First-principles data

Task: estimate the r2SCAN result for Mg2YAg [F-43m].
Answer: mass density 4.580 g/cm3, average nearest-neighbour interatomic distance 3.069 Å, a 7.086 Å and average of the 8 shortest interatomic distances from the Y site 3.069 Å

Task: estimate the HSE06+D3(BJ) result for Hf2TaSe4Te2 [P3m1] (+1% uniaxial strain along [1-100]).
Answer: average DOS within approximately ±0.2 eV of the Fermi level 0.304 states/eV per atom, energy difference ΔE with respect to the unstrained lattice 0.698 meV atom⁻¹ and axial stress under uniaxial loading (tensile positive) 1.019 GPa

Task: estimate the HSE06 result for HfZrB4 [Pmmm].
Answer: atomic volume 10 Å^3/atom

Task: estimate the r2SCAN result for LaPtSb [P63/mmc].
Answer: mass density 9.871 g/cm3, average nearest-neighbour interatomic distance 2.892 Å, a 4.583 Å, unit-cell parameter c 8.428 Å and average of the 3 shortest interatomic distances from the Sb site 2.646 Å

Task: estimate the LDA result for BeZn3S2Se2 [Amm2].
Answer: hole conductivity effective mass (directional harmonic mean) 0.348 m₀

Task: estimate the PBEsol result for Pt10PbGe [P-1].
Answer: average DOS within approximately ±0.4 eV of the Fermi level 0.766 states/eV per atom

Q: What does PBEsol give for LiHfIrSn [F-43m] (remark: without LO-TO splitting)?
A: The top zone-centre optical mode is 394 1/cm.

Q: What does PBEsol give for WRuAl2 [P4/mmm]?
A: The average DOS within approximately ±0.2 eV of the Fermi level is 0.726 states/eV per atom, the avg. Fermi velocity vF is 4.531 10⁵ m/s, the elastic constant C11 is 289.6 GPa, the elastic constant C12 is 192.2 GPa, the elastic constant C13 is 166.7 GPa and the elastic constant C33 is 255.8 GPa.

Q: What does rSCAN give for CoMn [Pm-3m]?
A: The magnetic moment per atom is 2.0 μB/atom.

Q: What does SOGGA11 give for ReMoB2 [Amm2]?
A: The heat of formation is -0.2 eV per atom.

Task: estimate the M08-HX result for Al4P2AsSb [P-42m].
Answer: calculated band-gap energy 3.1 eV

Q: What does optPBE-vdW give for Pb7S3Se4 [R3m]?
A: The calculated band-gap energy is 0.3 eV.

Q: What does LDA give for HfNb2TaC4 [Pmmm] (remark: doubtful: it includes the strain energy of another functional's geometry)?
A: The heat of formation is -0.8 eV per atom.

Task: estimate the r2SCAN result for AlBP2 [P-4m2] (at 4 GPa).
Answer: a 3.445 Å, unit-cell parameter c 5.169 Å, mass density 2.700 g/cm3, average nearest-neighbour interatomic distance 2.096 Å, shortest center-to-vertex distance in the B coordination polyhedron 2.032 Å and maximum first-shell bond length around boron 2.032 Å

Q: What does HISS give for MoWSi2C4 [P3m1]?
A: The average DOS within approximately ±0.2 eV of the Fermi level is 0.246 states/eV per atom.

Q: What does MACE-MPA-0 (machine-learned potential) give for Ca2PtO4 [Pbam]?
A: The heat of formation is -2.2 eV per atom.

Task: estimate the PET-OMat-S (machine-learned potential) result for HfTaN [P3m1] (on the lattice of HfZrN) (remark: without LO-TO splitting).
Answer: top zone-centre optical mode 447 1/cm

Q: What does PET-MAD-S 1.6 (machine-learned potential) give for CsLiAgCl2I [P21]?
A: The GH is 3.91 GPa, the aggregate Young's modulus Y (VRH) is 10.33 GPa, the ω_max(Γ) of the simulation cell is 420.7 1/cm, the ΔE_mix vs. P21/m CsLi2Cl2I and P21/m CsAg2Cl2I is 14.48 meV atom⁻¹, the Voigt-Reuss-Hill Poisson ratio ν_VRH is 0.320 and the longitudinal wave velocity of the polycrystalline aggregate is 1.982 km s⁻¹.

Task: estimate the r2SCAN result for MgCd2PClI2 [Pm].
Answer: calculated band-gap energy 2.0 eV

Task: estimate the MACE-MPA-0+D3(BJ) (machine-learned potential) result for Al2S3 (dialuminum trisulfide) [C2/m] (-3% biaxial strain in the (001) plane).
Answer: lowest zone-center optical phonon frequency (negative if imaginary) 51.95 1/cm

Q: What does LDA give for KNa2H3 [Immm] (remark: without LO-TO splitting)?
A: The top zone-centre optical mode is 990 1/cm.

Q: What does SevenNet-l3i5 (machine-learned potential) give for ZrTaC [R3m]?
A: The elastic constant C44 is 39.28 GPa, the Voigt-Reuss-Hill Poisson ratio ν_VRH is 0.346, the longitudinal wave velocity of the polycrystalline aggregate is 4.998 km s⁻¹, the transverse acoustic velocity vT in polycrystalline form is 2.428 km s⁻¹ and the Debye temperature from elastic constants is 324.6 K.

Q: What does PBEsol give for Ba2SeTe [R3m] (remark: without LO-TO splitting)?
A: The top zone-centre optical mode is 126 1/cm.

Task: estimate the LDA result for CuGaC4N4 [P-43m].
Answer: average high-frequency dielectric constant 2.840, mean long-wavelength refractive index 1.685 and birefringence Δn (ne − no) 0.000

Task: estimate the SG4 result for Li2Ba2SbBi [P-6m2] (remark: doubtful).
Answer: static dielectric constant 28

Task: estimate the AM05 result for Hf2GaSb3 [P-4m2] (remark: doubtful: it includes the strain energy of another functional's geometry).
Answer: heat of formation -0.5 eV per atom

Q: What does r2SCAN give for Ti2NbV3N6 [R3]?
A: The average DOS within approximately ±0.4 eV of the Fermi level is 0.567 states/eV per atom.

Task: estimate the r2SCAN result for CaCu4P2 [R-3m] (+0.5% biaxial strain in the (0001) plane).
Answer: atomic volume 15 Å^3/atom

Q: What does PBEsol+DMFT give for CrPd4Au [Pmmm]?
A: The maximum long-time d-shell magnetic moment in the paramagnetic phase is 4.249 Bohr magnetons and the max. d-shell μ_inst is 4.350 Bohr magnetons.

Task: estimate the r2SCAN result for InAlGa2Sb4 [Amm2] (remark: without LO-TO splitting).
Answer: top zone-centre optical mode 313 1/cm

Q: What does r2SCAN+SOC give for YTaSb [P4/nmm]?
A: The heat of formation is -0.7 eV per atom.

Task: estimate the r2SCAN result for TaZnAl2 [I4/mmm].
Answer: average DOS within approximately ±0.2 eV of the Fermi level 0.371 states/eV per atom, avg. Fermi velocity vF 5.211 10⁵ m/s, intraband plasma frequency ωp (isotropic average) 4.281 eV, intraband plasma frequency ωp (E ∥ ab) 4.426 eV, c-axis Drude plasma frequency 3.973 eV and orientation-averaged ρλ product 15.13 10⁻¹⁶ Ω m²